Calculated properties

HSE gives Rb3ScCl6 [R-3] a heat of formation of -2.24 eV/atom.
rev-vdW-DF2 predicts that GeS2 [P42/nmc] has a calculated minimum direct band gap of 1.130 eV.
r²SCAN+SOC predicts that Li$_{2}$CaCd$_{2}$Te$_{4}$ [C2/m] (remark: doubtful: it includes the strain energy of another functional's geometry) has a heat of formation of -0.95 eV/atom.
r²SCAN+SOC gives TiZn2 [P-62m] (on the lattice of ScZn2) (remark: doubtful: the average over energy may be far from the value at the Fermi level itself, and can even change the other way) a near-Fermi-level density of states (DOS, window half-width ≈ 0.2 eV) of 0.635 states/eV per atom.
BLYP+D3(BJ) predicts that Cd$_{4}$HgSTe$_{4}$ [R3m] (remark: doubtful: it includes the strain energy of another functional's geometry) has a heat of formation of -0.32 eV/atom.
GGA-PBEsol gives B$_{3}$PAsSb [P3m1] (biaxially strained by -1.5% in the (0001) plane) (remark: without LO-TO splitting) a highest Γ-point phonon frequency of 788 cm^-1.
sX-LDA predicts that In$_{2}$Ga$_{2}$AlAs$_{5}$ [R3m] has a calculated band gap of 0.43 eV.
HSE predicts that BaNaMg$_{2}$In$_{2}$ [P$\bar{3}$m1] has a volume per atom of 30.8 Å³ per atom.
SCAN+rVV10 gives Rb$_{2}$ZnCl$_{2}$Br$_{2}$ [I4/mmm] (remark: doubtful) an orientationally averaged effective hole mass (harmonic average) of 1.823 m_0.
r²SCAN gives BaPd2Al [Pmmn] a calculated band gap of 0.00 eV.
r²SCAN gives Ti4MoWAl6 [C2/m] (+1.6% uniaxial strain along [010]) a min. optical phonon freq. at Γ (imag. as negative) of 122.5 cm^-1.
HSE predicts that AuGeAs2 [C2/m] (at 5 GPa) has a min. optical phonon freq. at Γ (imag. as negative) of 39.48 cm^-1.